bare Ti(0001) surface, ordered monolayer of the carboxylic acid C11H5F17O2 (R-COOH → RCOO* + ½ H2, R = 1H,1H,2H,2H-perfluorodecyl), molecular coverage 2.69 nm⁻², 1 per periodic cell | rev-vdW-DF2 (remark: not checked against measurements; r2SCAN+rVV10's magnetism here may be an artefact; a carboxylate has bent over, and binds through its carbon too; without spin, though the layer may be magnetic) | reaction energy per molecule (from the uncoated surface and the gas, negative if favourable): -5.65 eV | reaction energy per area (from the uncoated surface and the gas, negative if favourable): -15.2 eV/nm²
pristine (10-10) face of GaN, ordered monolayer of the sulfonic acid C4H10O3S (R-SO3H → RSO3* + H*, R = butyl, H* on a surface anion), molecular coverage 2.43 nm⁻², 2 per periodic cell | BEEF-vdW on rev-vdW-DF2 geometries (remark: not checked against measurements) | reaction energy per molecule (from the uncoated surface and the gas, negative if favourable): -3.71 eV